## Si$_3$N$_4$(0001) (β phase, NH$_2$: 6.0 nm⁻², NH: 6.0 nm⁻²), C atom (in CH2O; bonded to 2 H and O, and to N of the surface) of reacted HCHO (turned into CH4NO (with NH2 from the slab, on Si)), coverage 0.67 per nm²
HSE06 ΔSCF on r2SCAN+rVV10 geometries results
remark: its lab check passed, but had no case like this; other products may be lower
C 1s core-electron binding energy (CEBE) from the adsorbate-free substrate's vacuum level on a scale anchored to one measured line: 291.44 eV

## the gas-phase reaction MoO2Br2 + cyclo[OSiH2OSiH2OSiH2] → MoO2(OSiH2OSiH2OSiH2Br)Br, second reactant: a molecular model of a siloxane ring of three Si; surface modeled: silica
ωB97M-V//ωB97X-D3(BJ) results
transmission coefficient κ (Eckart tunneling, highest TS, 100 °C): 1
transmission coefficient κ (Eckart tunneling, highest TS, 200 °C): 1
transmission coefficient κ (Eckart tunneling, highest TS, 300 °C): 1
transmission coefficient κ (Eckart tunneling, highest TS, 400 °C): 1

## hydroxylated α-cristobalite SiO$_2$(101) (4.9 OH/nm², single silanols), etch step (*O)3SnF + HCl(g) → (*O)2SnClF···*OH (HCl adding across the Sn-O back bond; Sn in place of the reacting Si atom), 1.63 nm² cell
transition-state theory on HSE06-D3(BJ)//r2SCAN+rVV10 results
remark: r2SCAN+rVV10 missed its lab check on barriers
log base 10 of the number of barrier crossings per second per open site from the gas at 250 °C and 1 Torr: 4.1
log base 10 of the number of barrier crossings per second per open site from the gas at 600 °C and 1 Torr: 3.5
log10 k (k in s⁻¹, reaction from the adsorbed state, 25 °C): 7.6
log10 k (k in s⁻¹, reaction from the adsorbed state, 250 °C): 9.5
log10 k (k in s⁻¹, reaction from the adsorbed state, 600 °C): 10.5

## regular network Hf-O bond near the interface of a-InGaZn$_4$O$_7$ with an a-HfO$_2$ overlayer, 0.9 Å into the amorphous HfO2 from interface 1, total charge 0, reaction: Hf-O + H2 → Hf-H + H-O
RPBE results
remark: one path at one site in one model; an end point may not be fully relaxed; not checked against measurements
final-state energy relative to the isolated neutral site and gas-phase H$_2$: 1.84 eV

## Br$_2$ on clean Si(100)-p(2×2) with buckled dimers, coverage 0.85 per nm², reacted: split into 2 × Br (on Si), 1 Br-Br bond opened
ωB97M-V//r2SCAN+rVV10 results
remark: the same calculation in r2SCAN+rVV10 missed its lab check
reactive adsorption energy E$_{ads}$ vs. gas-phase adsorbate (more negative = stronger binding): -5.03 eV

## cyclo-CH$_2$CHCHCH$_2$CHCHCHCH adsorbed on Cu(111)
detailed balance with unit sticking on rev-vdW-DF2 results
remark: this method missed its lab check on binding energies
log10(k$_{des}$/s⁻¹) at 200 °C: 9.3
log10(k$_{des}$/s⁻¹) at 300 °C: 10.7
log10(k$_{des}$/s⁻¹) at 400 °C: 11.6

## (O$_2$)_i in amorphous In–Ga–Zn–O (In:Ga:Zn = 2:1:3), charge -1, as a superoxide ion, with O bonded to Zn at 2.17 Å, In at 2.35 Å, and O bonded to Zn at 2.12 Å, Zn at 2.13 Å
DFT (r2SCAN) results
remark: a learned potential made the glass
internuclear separation of the bonded O–O pair: 1.332 Å
highest defect-mode frequency in the harmonic, fixed-host approximation: 1096 1/cm
mean Bader charge on those oxygen atoms: -0.43 e

## gallium zinc oxide (amorphous, 1 Ga per 5 Zn), O atom (neighbours Ga at 1.85 Å (which has 4 O), Zn at 1.91 Å (4 O), Zn at 1.98 Å (3 O); 2.44 Å from the defect) at an O vacancy (charge 0; the missing O was bonded to 1 Ga and 3 Zn; nearest metals Zn at 1.3 Å, Zn at 1.6 Å, Zn at 1.8 Å, Ga at 2.3 Å and Zn at 3.3 Å)
r2SCAN ΔSCF results
remark: not checked against measurements; a learned potential made the glass
O 1s core-level shift (CLS) from the mean O binding energy in the pristine film: -0.29 eV

## H_i in a-In-Ga-Zn-O (In:Ga:Zn = 1:2:1), mean over 3 sites with 2 In + 1 Zn around the hydroxyl's O, Fermi level at the conduction band minimum, against ½H2
hybrid DFT (HSE06) results
remark: a learned potential made the glass; not checked against measurements
formation energy at charge +1: -0.54 eV

## a regular Hf-O bond near the interface of amorphous HfO2 on amorphous In2O3, 1.5 Å into the amorphous HfO2 from interface 2, total charge 0, reaction: among the atoms of Hf-O + H2, a step that breaks In-O, In-O, In-O, In-O, In-O, O-Hf and H-H and forms In-O, In-O, In-O, In-O, In-O, In-O, In-O, O-H and O-H
r2SCAN + harmonic transition-state theory results
remark: one path at one site in one model; a more direct path may be much lower; an end point may not be fully relaxed; may include a change elsewhere in the stack; more than one step, with one saddle converged; only H's modes are counted; no tunnelling; not checked against measurements
factor by which the forward reaction is faster with hydrogen than with deuterium at 125 °C: 1.6
factor by which the forward reaction is faster with hydrogen than with deuterium at 400 °C: 1.6

## 4H-polytype SiC, (000$\bar{1}$) surface with bilayer steps, remaining dangling bonds terminated by H, reaction B(CH3)3(g) → B(CH3)2* + CH3* (dissociative adsorption) at two neighbouring atoms of a step's edge (bare Si and bare Si), 2.62 nm² cell
transition-state theory on r2SCAN+rVV10 results
remark: this method missed its lab check on barriers; a spin crossing wasn't calculated
log10 of the surface reaction rate constant in s⁻¹, starting from the adsorbed state, at 1100 °C: 12.3
log10 of the surface reaction rate constant in s⁻¹, starting from the adsorbed state, at 1350 °C: 12.4
log10 of the surface reaction rate constant in s⁻¹, starting from the adsorbed state, at 1600 °C: 12.5

## a-InGaZnO$_4$ (low density, 4.75 g/cc), O atom (bonded to 1 In, 1 Ga and 1 Zn; 3.75 Å from the defect) at an O vacancy holding one H (charge +1; as H on metal; the missing O was bonded to 1 In and 3 Zn; nearest metals Zn at 1.9 Å, In at 1.9 Å, Zn at 2.0 Å, Zn at 3.1 Å and Zn at 3.2 Å)
HSE06 on r2SCAN geometries results
remark: such values missed their lab check; a learned potential made the glass
¹⁷O C_Q: 4.51 MHz

## Br_Se defect in a free-standing 1T-PtSe$_2$ monolayer
hybrid DFT (HSE06) results
remark: a hybrid suits the metal reservoir poorly; a lower bound, as the guest's own compounds aren't counted; not checked against measurements
neutral defect formation energy under Pt-rich conditions, with μ_Br referenced to solid Br: 0.03 eV
neutral defect formation energy under Se-rich conditions, with μ_Br referenced to solid Br: 0.81 eV

## a free-standing (-111) film of 6 cation layers cut from monoclinic (P21/c) ZrO2, 2×1 cell, bare
r2SCAN+rVV10 results
remark: not checked against measurements
surface energy σ (mean of both faces): 1.4 J m-2
E − E(bulk monoclinic P21/c): 314.6 meV per cation
magnitude of the vacuum-level offset between the two faces: 0.00 eV

## gas-phase dissociative electron attachment e⁻ + SiMe(OEt)2 → Si(OEt)2 + CH3⁻
PBE0-D3(BJ)//ωB97X-D3(BJ) results
remark: not checked against measurements
thermodynamic energy threshold E$_{thr}$ at 0 K: 1.91 eV

## Gd-doped wurtzite GaN with Gd on 8.33% of cation sites, (0001) film at +3% biaxial strain, one quasi-random Ga44Gd4N48 cell, single domain
DFT (r2SCAN) results
remark: the same calculation in r2SCAN+rVV10 missed its lab check
piezoelectric modulus d$_{33}$,f of a laterally clamped film along the surface normal: 4.83 pm/V